| compound | space group | system | method | remark | result |
|---|---|---|---|---|---|
| ferroelectric o-phase (Pca21) Hf₀.₅Zr₀.₅O₂ (001) layer between two grounded W (110) contacts | - | 8 cation planes thick, ordered alloy, bcc W strained to fit the film, abrupt single-domain model, polarization counted from cubic fluorite, with Ti in place of the metal of the electrode's first plane at its top interface, polarized away from the top interface, planes counted from the interface that the polarization points away from | r2SCAN+rVV10 | not checked against measurements | out-of-plane polar off-centering of cations relative to anions in cation plane 2 0.31 Å; out-of-plane polar off-centering of cations relative to anions in cation plane 3 0.32 Å; out-of-plane polar off-centering of cations relative to anions in cation plane 4 0.33 Å; out-of-plane polar off-centering of cations relative to anions in cation plane 5 0.33 Å; out-of-plane polar off-centering of cations relative to anions in cation plane 6 0.33 Å; out-of-plane polar off-centering of cations relative to anions in cation plane 7 0.33 Å |
| GaP | - | substitutional lithium impurity at the gallium site, charge -1, spin 1/2, about C3v symmetry, nucleus: Ga with 4 P at 2.31 to 2.38 Å, 4.6 Å from the atom with the most spin, mean of 6 alike | PBEsol on HSE06 geometries | the isotropic part lacks core polarization | isotropic hyperfine parameter a(⁶⁹Ga) -5.96 MHz; ⁶⁹Ga anisotropic hyperfine parameter b (A∥ = a + 2b) -0.28 MHz |
| reaction Al(C2H5)2(Cp)* → Al(C2H5)(Cp)* + C2H5* on Al-terminated RuAl(100) | - | - | RPBE//rev-vdW-DF2 | an adsorbate's ring lies on the surface, and has nearly left its metal | forward activation barrier from the adsorbed reactant 0.87 eV |
| vacancy-compensated Ba-doped Hf₀.₅Zr₀.₅O₂ in the antipolar Pbca structure, 6.25% Ba on cation sites, 3.12% V_O on O sites | - | +2% biaxial strain relative to the polar phase's (001) plane, lowest-energy orientation for this phase, one Hf₁₅Zr₁₅Ba₂O₆₂ SQS cell | HSE06 on r2SCAN+rVV10 geometries | not checked against measurements | theoretical bandgap (counting any defect levels) 5.46 eV |
| an O vacancy near the interface of amorphous ZrO2 on amorphous Al2O3 | - | 5.2 Å into the amorphous Al2O3 from interface 1 | hybrid DFT (HSE06) | one site in one model; a metastable level; a nearby site is lower; a lower state of another sort isn't counted; a lower structure may be missing; this method missed its lab check | (+2/+1) charge transition level above the a-ZrO₂ VBM 2.80 eV |
| a-GaZnO (Ga:Zn = 1:2) | - | O atom (bonded to 1 Ga and 3 Zn; 3.47 Å from the defect) at an O vacancy holding two H (charge +2; as one H on metal and a hydroxyl; the missing O was bonded to 2 Ga and 1 Zn; nearest metals Ga at 1.9 Å, Ga at 1.9 Å, Ga at 2.9 Å, Zn at 3.0 Å and Zn at 3.3 Å) | DFT (r2SCAN) | such values missed their lab check; a learned potential made the glass; the sign means little, as η is near 1 | C_Q (e²qQ/h) of ¹⁷O -1.93 MHz; asymmetry parameter of the nuclear quadrupole interaction 0.97 |
| AlN | - | oxygen–hafnium complex (O_N–Hf_Al), charge +1, spin 1/2, about C1 symmetry, nucleus: N with 4 Al at 1.88 to 1.90 Å, 3.61 Å from the atom with the most spin | PBEsol on HSE06 geometries | - | ¹⁴N Fermi contact hyperfine constant 27.4 MHz; ¹⁴N anisotropic hyperfine constant b (A∥ = a + 2b) 1.89 MHz; N↑ − N↓ in the atom's Voronoi cell 0.056 electrons |
| amorphous In-Ga-Zn oxide (In:Ga:Zn = 1:4:1) | - | O atom (bonded to 3 Ga at 1.87 to 2.14 Å), defect-free, quenched sample 6 | DFT (r2SCAN) | such values missed their lab check; a learned potential made the glass | C_Q (e²qQ/h) of ¹⁷O 6.40 MHz; asymmetry parameter of the nuclear quadrupole interaction 0.75 |
| bare W(110) surface | - | band of the rock of CH3 bonded to Si (mixed with the rock of CH3 bonded to Si and W; the lower in wavenumber of 2 such; one mode per cell) at the reacting site after the step SiMe3(NMe2) → SiMe3* + NMe2*, 1.1 nm² per periodic cell | r2SCAN+rVV10 | not checked against measurements; the product may have lower forms | IR intensity per cell with the field normal to the surface 0.7 km/mol |
| Pca2₁ Hf₀.₅Zr₀.₅O₂ with 6.25% Ca on cation sites, compensated by vacancies on 3.12% of O sites | - | 0% biaxial strain relative to the polar phase's (111) plane, lowest-energy orientation for this phase, one Hf₁₅Zr₁₅Ca₂O₆₂ SQS cell | DFT (r2SCAN) | not checked against measurements | shortest pseudocubic lattice parameter 5.059 Å; intermediate pseudo-cubic cell parameter 5.122 Å; length of the longest pseudocubic cell edge 5.267 Å |
| zinc-blende ZnSe | F-43m | Pd on Zn's site, in the growth that favours it most, with chemical potentials relative to the elements of -0.58 eV for Pd and -1.5 eV for Zn | r2SCAN with HSE06 band edges | not checked against measurements | defect formation energy at the valence band maximum (q = +1) 1.06 eV; defect formation energy at the valence band maximum (q = 0) 1.55 eV; defect formation energy at the valence band maximum (q = -1) 2.99 eV; defect formation energy at the valence band maximum (q = -2) 5.44 eV; E_form (EF at midgap) 1.55 eV |
| amorphous Ga-Zn oxide (Ga:Zn = 2:1) | - | O atom (neighbours Ga at 1.82 Å (which has 4 O), Zn at 1.87 Å (4 O), Zn at 2.02 Å (4 O); 3.33 Å from the defect) at an O vacancy holding one H (charge -1; as H on metal; the missing O was bonded to 3 Ga; nearest metals Ga at 1.2 Å, Ga at 1.8 Å, Ga at 2.8 Å, Ga at 2.9 Å and Zn at 3.5 Å) | DFT (r2SCAN) | such values missed their lab check; a learned potential made the glass; metals trap two of the electrons | C_Q (e²qQ/h) of ¹⁷O 5.17 MHz; asymmetry parameter of the nuclear quadrupole interaction 0.62 |
| a-InZnO (In:Zn = 1:1) | - | Zn atom (bonded to 4 O; 3.26 Å from the defect) at an O vacancy holding two H (charge 0; as two H on metals; the missing O was bonded to 3 In and 1 Zn; nearest metals Zn at 1.9 Å, In at 2.1 Å, In at 2.2 Å, In at 2.8 Å and In at 3.0 Å) | LAK on r2SCAN geometries | such values missed their lab check; a learned potential made the glass | ⁶⁷Zn quadrupole coupling C_Q (eQV_zz/h) 26.9 MHz |
| Si | - | iron–gold complex (Feᵢ–Au_Si), global-minimum configuration found for each charge state | hybrid DFT (HSE06) | the spin is unsure | algebraically smallest eigenvalue of Pij, the elastic dipole tensor, in the 0 charge state (positive if the crystal expands) -2.0 eV; middle principal value of the elastic dipole tensor Pij at q = 0 (positive = expands the crystal) 7.5 eV; P1 in the 0 charge state (elastic dipole principal values ordered P1 ≥ P2 ≥ P3, positive for dilatation of the crystal) 10.0 eV |
| cubic SrTiO₃ (Pm-3m) with W at 6.25% of the Ti positions and a dopant density of 1.0 × 10²¹ /cm³ | - | periodic arrangement of neutral dopant atoms, cell size and shape as in the undoped r2SCAN bulk | DFT (r2SCAN) | not checked against measurements | (EF − E_CBM)_SOC − (EF − E_CBM)_noSOC for the rigid-band pristine host with the same number of electrons 0.010 eV |
| KO₃Ta | Pm3̄m, no. 221 | cubic perovskite, ideal tensile test along [100], cell free to relax under zero stress in the other components | DFT (r2SCAN) | past the first instability in r2SCAN | σ_true at 1% tensile strain 4.19 GPa; σ_true at 2.5% tensile strain 9.70 GPa; σ_true at 5% tensile strain 17.1 GPa; σ_true at 7.5% tensile strain 22.7 GPa; σ_true at 10% tensile strain 26.9 GPa; σ_true at 12.5% tensile strain 29.8 GPa |
| HfO₂(1̄11) (monoclinic, hydroxylated, 2.3 terminal OH nm⁻² + 2.3 bridging OH nm⁻²) | - | O atom (in C2H6GaO; bonded to H and Ga, and to Hf of the surface) of the adsorbed product of the step O-GaEt2* + H2O → O-GaEt(OH)* + C2H6 (earlier: GaEt3 binds at O-H and loses Et as C2H6), adsorbate coverage of 0.76 per nm² | r2SCAN+rVV10 | the product may have lower forms | O-H bond distance 0.96 Å; O-Ga bond distance 1.91 Å; adsorbate–surface O–Hf bond length 2.20 Å; vertical offset Δz from the highest non-H atom of the pre-adsorption surface 0.6 Å |
| gaseous Ni(iPr-amd) | - | name: (N,N'-diisopropylacetamidinato)nickel | ωB97M-V//ωB97X-D3(BJ) | spin-contaminated; lacks the spin-orbit correction | Ni-centred 4s character of the orbital holding the additional electron in the structurally rearranged anion 62 %; Ni-centred 3d character of the orbital holding the additional electron in the structurally rearranged anion 13 %; N-centred 2p character of the orbital holding the additional electron in the structurally rearranged anion 5 %; contribution from outside the free atoms' occupied shells to the added electron's orbital in the rearranged anion 16 %; rms radius of the added electron's orbital after rearrangement of the anion 2.1 Å |
| a-InGaO (In:Ga = 2:1) | - | Ga atom (bonded to 4 O; 2.88 Å from the defect) at an O vacancy (charge +2; the missing O was bonded to 2 In and 1 Ga; nearest metals In at 2.2 Å, In at 2.2 Å, Ga at 2.9 Å, In at 3.1 Å and Ga at 3.2 Å) | HSE06 on r2SCAN geometries | such values missed their lab check; a learned potential made the glass | C_Q(⁷¹Ga) -14.4 MHz |
| Si₂V | P6₂22, no. 180 | N bound to the Si vacancy, N coordination: 1 Si + 3 V, incl. E_f of the Si vacancy, μ_N from N₂(g), μ_Si from elemental Si | r2SCAN+rVV10 on rescaled r2SCAN geometries | not checked against measurements | E_sol (no ZPE) 2.53 eV; solution energy with zero-point vibrational energy (ZPVE) evaluated at the r2SCAN level 2.54 eV |
| amorphous InGaZnO4 of low density (5.24 g/cm³) | - | Zn atom (bonded to 4 O; 3.45 Å from the defect) at an O vacancy holding two H (charge 0; as two H on metals; the missing O was bonded to 1 In, 1 Ga and 1 Zn; nearest metals Ga at 1.7 Å, Zn at 2.0 Å, In at 2.6 Å, Zn at 3.0 Å and In at 3.6 Å) | DFT (r2SCAN) | not checked against measurements; a learned potential made the glass; includes a lasting rearrangement of the glass; with the core hole its sign may differ | Zn 1s binding energy shift in the initial-state approximation, relative to the Zn mean in the pristine film 0.35 eV; initial-state Zn 1s core-level shift (CLS) from the same atom's binding energy in the pristine structure 0.41 eV |
| Ni | Fm-3m | step along [011] on the (100) surface, unreconstructed, one layer high, from the vicinal (5 -1 1) surface with terraces 6.1 Å wide | DFT (PBEsol) | such dipoles came out smaller than the few measured ones | electric dipole moment of one repeat length of step (positive for work function change ΔΦ < 0) 0.073 D |
| a-InZnO (In:Zn = 1:3) | - | O atom (bonded to 1 In and 2 Zn; 2.73 Å from the defect) at interstitial H (charge -1; as H on metal; nearest metals Zn at 1.6 Å, Zn at 1.7 Å, Zn at 2.7 Å, In at 2.9 Å and Zn at 3.2 Å) | DFT (r2SCAN) | not checked against measurements; a learned potential made the glass; usually not the lowest form at this charge; includes a lasting rearrangement of the glass; without the cell's charged background, about 0.2 eV higher per unit of positive charge; with the core hole its sign may differ | O 1s binding energy shift in the initial-state approximation, relative to the O mean in the pristine film -0.46 eV; initial-state O 1s core-level shift (CLS) from the same atom's binding energy in the pristine structure 0.28 eV |
| a-InGaO (In:Ga = 1:5) | - | O atom (bonded to 3 Ga; 2.67 Å from the defect) at an O vacancy (charge +2; the missing O was bonded to 1 In and 2 Ga; nearest metals In at 1.9 Å, Ga at 2.0 Å, Ga at 2.6 Å, Ga at 2.7 Å and In at 3.3 Å) | HSE06 on r2SCAN geometries | such values missed their lab check; a learned potential made the glass; includes a lasting rearrangement of the glass | C_Q (e²qQ/h) of ¹⁷O 5.83 MHz |
| gas-phase reaction Ru(cyclo[CHCHCHCHN])(EtCp) + SiH(OSiH3)3 → RuH(cyclo[CHCHCHCHN]) + Si(OSiH3)3(cyclo[C(CH2CH3)CHCHCHCH]) | - | second reactant: a molecular model of a hydride; surface modeled: silica | r2SCAN-D4//ωB97X-D3(BJ) | not checked against measurements | ΔrH(298 K) 330.2 kJ/mol |
| Al₂Au | Fm3̄m, no. 225 | freestanding NW (wire axis ∥ [110], D = 0.57 nm), 6 atoms/cell, cell formula Al₄Au₂ | PBEsol on rescaled r2SCAN geometries | this method missed its lab check on elements' work functions; partly reconstructed from the ideal cut; run without spin, though it may be magnetic | work function 4.41 eV |
| (101)-oriented alpha-cristobalite SiO₂ with 4.9 Q3 Si-OH surface sites per nm² | - | band of the bend of OH bonded to Si (mixed with the Si-O stretch of OH bonded to Si; motion of the slab's own bonds; 2 modes per cell) at the reacting site before the step O-H* + Mo(NMe2)4 → O-Mo(NMe2)3* + HNMe2, 1.6 nm² per periodic cell | r2SCAN+rVV10 | - | share of the assigned vibration in the band 60 % |
| (Zn, Mo):ZrO₂, antipolar orthorhombic Pbca, Zn/(all cations) = 3.12%, Mo/(all cations) = 3.12% | - | stress-free, Zr₃₀ZnMoO₆₄ SQS supercell, one configuration | r2SCAN+rVV10 | not checked against measurements | shortest pseudocubic lattice parameter 5.023 Å; intermediate pseudo-cubic cell parameter 5.078 Å; length of the longest pseudocubic cell edge 5.248 Å |
| SiO₂/strained-Si₀.₅Ge₀.₅(001) (in-plane lattice constant of Si) | - | Si atom (bonded to 2 Si at 2.33 to 2.34 Å and 1 Ge at 2.38 Å; 0.0 Å from the defect's centre; 0.7 Å into the Si0.5Ge0.5 from the interface) at a Si dangling bond (backed by two Si and one Ge, a model of the Pb1 centre) (charge -1; 0.7 Å into the Si0.5Ge0.5 from the interface) in a stack | HSE06 ΔSCF | atoms' shifts narrowly missed their lab check; one small model of the interface; the alloy is an ordered stand-in; the frozen core made Si's shifts 12% too large in test molecules | Si 2p binding energy shift with respect to the same atom without the defect -1.55 eV |
| reaction of HF with Ge(OH)₃–OGe(OH)₃ (model compound for GeO₂) that cleaves the Ge–O linkage in aqueous solution | - | associative pathway, 6 additional explicit waters, etchant concentration 1 mol/L | ωB97M-V/SMD//B3LYP-D4 | this method missed its lab check | product-complex free energy at 25 °C, referenced to the free reactants 11.3 kJ/mol |
| zinc blende BN | - | diffusion of interstitial silver, path: the lowest for long-range travel, charge 0 | DFT (PBEsol) | not checked against measurements | minimum eigenvalue of ΔPij = Pij(saddle) − ⟨Pij(ground state)⟩, averaged over orientations, P being the elastic dipole tensor (positive for expansion) -26.9 eV; middle eigenvalue of ΔP = P_saddle − ⟨P_ground state⟩, with ⟨ ⟩ the average over orientations (positive for lattice expansion) -1.2 eV; maximum eigenvalue of the elastic dipole difference P_saddle − ⟨Pgs⟩, with ⟨ ⟩ the average over orientations (positive = expansive) 29.6 eV |
| the reaction (CH3)2NNH2* → N(CH3)2* + NH2* on Ru(0001) precovered with 1.3 hfac per nm² | - | 1.59 nm² cell, hfac: hexafluoroacetylacetonate | harmonic transition-state theory on r2SCAN+rVV10//rev-vdW-DF2 | the same calculation in rev-vdW-DF2 missed its lab check on clean surfaces' barriers; may be too fast, as any rise to the separated fragments isn't counted | log10 k_fwd (s⁻¹) at 200 °C 7.0; log10 k_fwd (s⁻¹) at 300 °C 8.1; log10 k_fwd (s⁻¹) at 400 °C 8.9 |